DFT results

At the r2SCAN+rVV10 level, Ga(NH$_2$)F$_2$ (Imm2, No. 44) shows an average volume per atom of 9.7 Å³ per atom.